r2SCAN gives tetragonal Fe₅AlSi₄ (iron aluminum silicide) (P4/mmm) a spin polarisation of the current, negative for the minority spin of 0.00 %, a lowest plasma frequency of any direction of 3.20 eV, a highest plasma frequency of any direction of 4.38 eV, a resistivity times mean free path of 19.1 10⁻¹⁶ Ω m², a resistivity times mean free path, along the best axis of 16.3 10⁻¹⁶ Ω m² and a resistivity times mean free path, along the worst axis of 29.7 10⁻¹⁶ Ω m².
r2SCAN+rVV10 predicts that trigonal PbBi₃ intermetallic (P-3m1) has a spin polarisation of the current, negative for the minority spin of 0.00 %, a root-mean-square Fermi velocity of 6.57 10⁵ m/s, a lowest plasma frequency of any direction of 1.87 eV, a resistivity times mean free path of 89.8 10⁻¹⁶ Ω m², a resistivity times mean free path, along the best axis of 84.1 10⁻¹⁶ Ω m² and a resistivity times mean free path, along the worst axis of 104.0 10⁻¹⁶ Ω m².
r2SCAN+rVV10 gives tetragonal PtHgZn intermetallic (I4mm) a spin polarisation of the current, negative for the minority spin of 0.00 %, a root-mean-square Fermi velocity of 8.77 10⁵ m/s, a lowest plasma frequency of any direction of 6.31 eV, a resistivity times mean free path of 10.5 10⁻¹⁶ Ω m², a resistivity times mean free path, along the best axis of 9.6 10⁻¹⁶ Ω m² and a resistivity times mean free path, along the worst axis of 11.0 10⁻¹⁶ Ω m².
r2SCAN predicts that cubic Ba₂HgSbO₆ (Fm-3m) has a spin polarisation of the current, negative for the minority spin of 0.00 %, a lowest plasma frequency of any direction of 2.82 eV, a highest plasma frequency of any direction of 2.82 eV, a resistivity times mean free path of 25.5 10⁻¹⁶ Ω m², a resistivity times mean free path, along the best axis of 25.5 10⁻¹⁶ Ω m² and a resistivity times mean free path, along the worst axis of 25.5 10⁻¹⁶ Ω m².
r2SCAN+rVV10 gives TlIn4 (I4/m) a spin polarisation of the current, negative for the minority spin of 0.00 %, a root-mean-square Fermi velocity of 14.19 10⁵ m/s, a lowest plasma frequency of any direction of 9.04 eV, a resistivity times mean free path of 8.9 10⁻¹⁶ Ω m², a resistivity times mean free path, along the best axis of 8.6 10⁻¹⁶ Ω m² and a resistivity times mean free path, along the worst axis of 9.1 10⁻¹⁶ Ω m².
r2SCAN gives orthorhombic SrTaS₃ (strontium tantalum sulfide) (Pnma) a spin polarisation of the current, negative for the minority spin of 0.00 %, a lowest plasma frequency of any direction of 0.23 eV, a highest plasma frequency of any direction of 3.04 eV, a resistivity times mean free path of 65.9 10⁻¹⁶ Ω m², a resistivity times mean free path, along the best axis of 23.1 10⁻¹⁶ Ω m² and a root-mean-square Fermi velocity of 3.88 10⁵ m/s.
r2SCAN predicts that tetragonal MgRu intermetallic (P4/mmm) has a spin polarisation of the current, negative for the minority spin of 0.00 %, a lowest plasma frequency of any direction of 4.43 eV, a highest plasma frequency of any direction of 6.55 eV, a resistivity times mean free path of 9.4 10⁻¹⁶ Ω m², a resistivity times mean free path, along the best axis of 7.9 10⁻¹⁶ Ω m² and a resistivity times mean free path, along the worst axis of 15.6 10⁻¹⁶ Ω m².
r2SCAN+rVV10 gives CuAu-type NaBi a spin polarisation of the current, negative for the minority spin of 0.00 %, a root-mean-square Fermi velocity of 14.10 10⁵ m/s, a lowest plasma frequency of any direction of 3.52 eV, a resistivity times mean free path of 12.5 10⁻¹⁶ Ω m², a resistivity times mean free path, along the best axis of 9.4 10⁻¹⁶ Ω m² and a resistivity times mean free path, along the worst axis of 34.6 10⁻¹⁶ Ω m².
r2SCAN gives orthorhombic Al₅Si₃ (aluminum silicide) (Imma) a spin polarisation of the current, negative for the minority spin of 0.00 %, a lowest plasma frequency of any direction of 0.46 eV, a highest plasma frequency of any direction of 7.41 eV, a resistivity times mean free path of 15.3 10⁻¹⁶ Ω m², a resistivity times mean free path, along the best axis of 9.6 10⁻¹⁶ Ω m² and a root-mean-square Fermi velocity of 9.50 10⁵ m/s.
r2SCAN+rVV10 predicts that rhombohedral KSr₂Ir intermetallic (R-3m) has a spin polarisation of the current, negative for the minority spin of 0.00 %, a root-mean-square Fermi velocity of 5.26 10⁵ m/s, a lowest plasma frequency of any direction of 2.91 eV, a resistivity times mean free path of 30.3 10⁻¹⁶ Ω m², a resistivity times mean free path, along the best axis of 29.8 10⁻¹⁶ Ω m² and a resistivity times mean free path, along the worst axis of 30.5 10⁻¹⁶ Ω m².
r2SCAN predicts that cubic Nb₂O₃F₃ (I2₁3) has a spin polarisation of the current, negative for the minority spin of 100 %, a lowest plasma frequency of any direction of 2.24 eV, a highest plasma frequency of any direction of 2.24 eV, a resistivity times mean free path of 40.1 10⁻¹⁶ Ω m², a resistivity times mean free path, along the best axis of 40.1 10⁻¹⁶ Ω m² and a resistivity times mean free path, along the worst axis of 40.1 10⁻¹⁶ Ω m².
r2SCAN+rVV10 predicts that Po3Se4 (C2/c) has a spin polarisation of the current, negative for the minority spin of 0.00 %, a root-mean-square Fermi velocity of 6.19 10⁵ m/s, a lowest plasma frequency of any direction of 2.65 eV, a resistivity times mean free path of 22.9 10⁻¹⁶ Ω m², a resistivity times mean free path, along the best axis of 15.9 10⁻¹⁶ Ω m² and a resistivity times mean free path, along the worst axis of 40.1 10⁻¹⁶ Ω m².
r2SCAN predicts that Cu4Si (I4/m) has a spin polarisation of the current, negative for the minority spin of 0.00 %, a lowest plasma frequency of any direction of 7.23 eV, a highest plasma frequency of any direction of 7.47 eV, a resistivity times mean free path of 9.1 10⁻¹⁶ Ω m², a resistivity times mean free path, along the best axis of 9.0 10⁻¹⁶ Ω m² and a resistivity times mean free path, along the worst axis of 9.3 10⁻¹⁶ Ω m².
r2SCAN predicts that Ti7Pd9Sb9 (C2) has a spin polarisation of the current, negative for the minority spin of 38 %, a lowest plasma frequency of any direction of 0.79 eV, a highest plasma frequency of any direction of 1.19 eV, a resistivity times mean free path of 71.3 10⁻¹⁶ Ω m², a resistivity times mean free path, along the best axis of 54.8 10⁻¹⁶ Ω m² and a resistivity times mean free path, along the worst axis of 95.9 10⁻¹⁶ Ω m².
r2SCAN gives hexagonal SrHg₄Cd intermetallic (P-6) a spin polarisation of the current, negative for the minority spin of 0.00 %, a lowest plasma frequency of any direction of 3.58 eV, a highest plasma frequency of any direction of 5.57 eV, a resistivity times mean free path of 20.2 10⁻¹⁶ Ω m², a resistivity times mean free path, along the best axis of 12.9 10⁻¹⁶ Ω m² and a resistivity times mean free path, along the worst axis of 28.1 10⁻¹⁶ Ω m².
r2SCAN gives ScTiN2 (R-3m) a spin polarisation of the current, negative for the minority spin of 0.00 %, a lowest plasma frequency of any direction of 5.56 eV, a highest plasma frequency of any direction of 5.72 eV, a resistivity times mean free path of 9.9 10⁻¹⁶ Ω m², a resistivity times mean free path, along the best axis of 9.9 10⁻¹⁶ Ω m² and a resistivity times mean free path, along the worst axis of 9.9 10⁻¹⁶ Ω m².
r2SCAN predicts that tetragonal Cu₆AgAu₆ intermetallic (I4/mmm) has a spin polarisation of the current, negative for the minority spin of 0.00 %, a lowest plasma frequency of any direction of 7.34 eV, a highest plasma frequency of any direction of 7.93 eV, a resistivity times mean free path of 9.3 10⁻¹⁶ Ω m², a resistivity times mean free path, along the best axis of 8.5 10⁻¹⁶ Ω m² and a resistivity times mean free path, along the worst axis of 11.6 10⁻¹⁶ Ω m².
r2SCAN predicts that rock-salt TaC has a spin polarisation of the current, negative for the minority spin of 0.00 %, a lowest plasma frequency of any direction of 8.48 eV, a highest plasma frequency of any direction of 8.48 eV, a resistivity times mean free path of 7.0 10⁻¹⁶ Ω m², a resistivity times mean free path, along the best axis of 7.0 10⁻¹⁶ Ω m² and a resistivity times mean free path, along the worst axis of 7.0 10⁻¹⁶ Ω m².
r2SCAN+rVV10 gives Pb2AsS (R-3m) a spin polarisation of the current, negative for the minority spin of 0.00 %, a root-mean-square Fermi velocity of 5.91 10⁵ m/s, a lowest plasma frequency of any direction of 4.90 eV, a resistivity times mean free path of 12.4 10⁻¹⁶ Ω m², a resistivity times mean free path, along the best axis of 11.9 10⁻¹⁶ Ω m² and a resistivity times mean free path, along the worst axis of 13.6 10⁻¹⁶ Ω m².
r2SCAN gives cubic Sc₂NS (Fd-3m) a spin polarisation of the current, negative for the minority spin of 0.00 %, a lowest plasma frequency of any direction of 3.66 eV, a highest plasma frequency of any direction of 3.66 eV, a resistivity times mean free path of 20.8 10⁻¹⁶ Ω m², a resistivity times mean free path, along the best axis of 20.8 10⁻¹⁶ Ω m² and a resistivity times mean free path, along the worst axis of 20.8 10⁻¹⁶ Ω m².
r2SCAN+rVV10 gives trigonal InSb₂O₆ (P-31m) a spin polarisation of the current, negative for the minority spin of 0.00 %, a root-mean-square Fermi velocity of 6.11 10⁵ m/s, a lowest plasma frequency of any direction of 2.08 eV, a resistivity times mean free path of 32.3 10⁻¹⁶ Ω m², a resistivity times mean free path, along the best axis of 26.4 10⁻¹⁶ Ω m² and a resistivity times mean free path, along the worst axis of 58.1 10⁻¹⁶ Ω m².
r2SCAN+rVV10 predicts that cubic Sr₂GaGeO₆ (Fm-3m) has a spin polarisation of the current, negative for the minority spin of -96 %, a root-mean-square Fermi velocity of 2.44 10⁵ m/s, a lowest plasma frequency of any direction of 2.16 eV, a resistivity times mean free path of 27.7 10⁻¹⁶ Ω m², a resistivity times mean free path, along the best axis of 27.7 10⁻¹⁶ Ω m² and a resistivity times mean free path, along the worst axis of 27.7 10⁻¹⁶ Ω m².
r2SCAN+rVV10 predicts that cubic CsSbCl₃ (Pm-3m) has a spin polarisation of the current, negative for the minority spin of 0.00 %, a root-mean-square Fermi velocity of 8.16 10⁵ m/s, a lowest plasma frequency of any direction of 4.41 eV, a resistivity times mean free path of 22.1 10⁻¹⁶ Ω m², a resistivity times mean free path, along the best axis of 22.1 10⁻¹⁶ Ω m² and a resistivity times mean free path, along the worst axis of 22.1 10⁻¹⁶ Ω m².
r2SCAN predicts that GaAl2C (P63/mmc) has a spin polarisation of the current, negative for the minority spin of 0.00 %, a lowest plasma frequency of any direction of 3.29 eV, a highest plasma frequency of any direction of 6.50 eV, a resistivity times mean free path of 17.4 10⁻¹⁶ Ω m², a resistivity times mean free path, along the best axis of 13.9 10⁻¹⁶ Ω m² and a resistivity times mean free path, along the worst axis of 34.9 10⁻¹⁶ Ω m².